## MgGa2 (P-62m)
anisotropic Eliashberg theory in PBEsol results
superconducting critical temperature T$_{c}$ (anisotropic Migdal–Eliashberg): 1.2 K

## SrGeH (Cmcm)
anisotropic Eliashberg theory in PBEsol results
superconducting critical temperature T$_{c}$ (anisotropic Migdal–Eliashberg): 0.9 K

## LiPd2H (I4/mmm)
anisotropic Eliashberg theory in PBEsol results
superconducting critical temperature T$_{c}$ (anisotropic Migdal–Eliashberg): 0.0 K

## cubic SrPdSi (P2$_{1}$3, #198)
anisotropic Eliashberg theory in PBEsol results
superconducting critical temperature T$_{c}$ (anisotropic Migdal–Eliashberg): 0.0 K

## LiPd2Si (Fm-3m)
anisotropic Eliashberg theory in PBEsol results
superconducting critical temperature T$_{c}$ (anisotropic Migdal–Eliashberg): 1.1 K

## tetragonal YTe (P4/nmm, #129)
anisotropic Eliashberg theory in PBEsol results
superconducting critical temperature T$_{c}$ (anisotropic Migdal–Eliashberg): 0.5 K
measured: YTe (Fm-3m): superconducting temperature 1.02 K

## orthorhombic Ba$_{2}$PdHg (Amm2, #38)
anisotropic Eliashberg theory in PBEsol results
superconducting critical temperature T$_{c}$ (anisotropic Migdal–Eliashberg): 0.3 K

## ScMo2B6 (R-3m)
anisotropic Eliashberg theory in PBEsol results
superconducting critical temperature T$_{c}$ (anisotropic Migdal–Eliashberg): 9.2 K

## CaAuCd2 (Cmcm)
anisotropic Eliashberg theory in PBEsol results
superconducting critical temperature T$_{c}$ (anisotropic Migdal–Eliashberg): 0.0 K

## rhombohedral Ac$_{2}$BiPo (R$\bar{3}$m, #166)
anisotropic Eliashberg theory in PBEsol results
superconducting critical temperature T$_{c}$ (anisotropic Migdal–Eliashberg): 0.0 K

## tetragonal SrLa$_{4}$Cd$_{2}$ (I4/mmm, #139)
anisotropic Eliashberg theory in PBEsol results
superconducting critical temperature T$_{c}$ (anisotropic Migdal–Eliashberg): 5.9 K

## LaRhH3 (Pm-3m)
anisotropic Eliashberg theory in PBEsol results
superconducting critical temperature T$_{c}$ (anisotropic Migdal–Eliashberg): 2.1 K

## rhombohedral Th$_{2}$PbSb (R$\bar{3}$m, #166)
anisotropic Eliashberg theory in PBEsol results
superconducting critical temperature T$_{c}$ (anisotropic Migdal–Eliashberg): 0.0 K

## tetragonal Na$_{2}$Pb$_{5}$Sn (P4/mmm, #123)
anisotropic Eliashberg theory in PBEsol results
superconducting critical temperature T$_{c}$ (anisotropic Migdal–Eliashberg): 4.8 K

## cubic PtGaGe (F$\bar{4}$3m, #216)
anisotropic Eliashberg theory in PBEsol results
superconducting critical temperature T$_{c}$ (anisotropic Migdal–Eliashberg): 1.4 K

## NSc3Tl (Pm-3m)
anisotropic Eliashberg theory in PBEsol results
superconducting critical temperature T$_{c}$ (anisotropic Migdal–Eliashberg): 0.0 K

## hexagonal CaIr$_{3}$BeB (P$\bar{6}$m2, #187)
anisotropic Eliashberg theory in PBEsol results
superconducting critical temperature T$_{c}$ (anisotropic Migdal–Eliashberg): 0.5 K

## tetragonal Hf$_{2}$TcH (I$\bar{4}$m2, #119)
anisotropic Eliashberg theory in PBEsol results
superconducting critical temperature T$_{c}$ (anisotropic Migdal–Eliashberg): 0.7 K

## rhombohedral HfZr$_{2}$N$_{3}$ (R$\bar{3}$m, #166)
anisotropic Eliashberg theory in PBEsol results
superconducting critical temperature T$_{c}$ (anisotropic Migdal–Eliashberg): 3.3 K

## CsCl-type LuCd (Pm$\bar{3}$m, #221)
anisotropic Eliashberg theory in PBEsol results
superconducting critical temperature T$_{c}$ (anisotropic Migdal–Eliashberg): 0.0 K

## cubic TlB$_{6}$ (Pm$\bar{3}$m, #221)
anisotropic Eliashberg theory in PBEsol results
superconducting critical temperature T$_{c}$ (anisotropic Migdal–Eliashberg): 5.3 K

## hexagonal Mo$_{2}$CuBe$_{3}$ (P6$_{3}$/mmc, #194)
anisotropic Eliashberg theory in PBEsol results
superconducting critical temperature T$_{c}$ (anisotropic Migdal–Eliashberg): 0.0 K

## cubic Zr$_{2}$RuRh (Fm$\bar{3}$m, #225)
anisotropic Eliashberg theory in PBEsol results
superconducting critical temperature T$_{c}$ (anisotropic Migdal–Eliashberg): 3.6 K

## Ti3RhH4 (P4/mmm)
anisotropic Eliashberg theory in PBEsol results
superconducting critical temperature T$_{c}$ (anisotropic Migdal–Eliashberg): 1.0 K

## tetragonal Zr$_{2}$Sb (I4/mmm, #139)
anisotropic Eliashberg theory in PBEsol results
superconducting critical temperature T$_{c}$ (anisotropic Migdal–Eliashberg): 1.9 K

## tetragonal CaRh$_{2}$B$_{2}$N (I4/mmm, #139)
anisotropic Eliashberg theory in PBEsol results
superconducting critical temperature T$_{c}$ (anisotropic Migdal–Eliashberg): 0.2 K

## LaSn2 (Cmmm)
anisotropic Eliashberg theory in PBEsol results
superconducting critical temperature T$_{c}$ (anisotropic Migdal–Eliashberg): 0.8 K

## trigonal GaBr (P$\bar{3}$m1, #164)
anisotropic Eliashberg theory in PBEsol results
superconducting critical temperature T$_{c}$ (anisotropic Migdal–Eliashberg): 1.5 K

## cubic IrInSn (F$\bar{4}$3m, #216)
anisotropic Eliashberg theory in PBEsol results
superconducting critical temperature T$_{c}$ (anisotropic Migdal–Eliashberg): 1.3 K

## 1T-TiSe$_{2}$
anisotropic Eliashberg theory in PBEsol results
superconducting critical temperature T$_{c}$ (anisotropic Migdal–Eliashberg): 2.0 K

## tetragonal TiSb$_{2}$ (I4/mcm, #140)
anisotropic Eliashberg theory in PBEsol results
superconducting critical temperature T$_{c}$ (anisotropic Migdal–Eliashberg): 0.0 K

## hexagonal BaSrAu$_{2}$Sb$_{2}$ (P$\bar{6}$m2, #187)
anisotropic Eliashberg theory in PBEsol results
superconducting critical temperature T$_{c}$ (anisotropic Migdal–Eliashberg): 0.0 K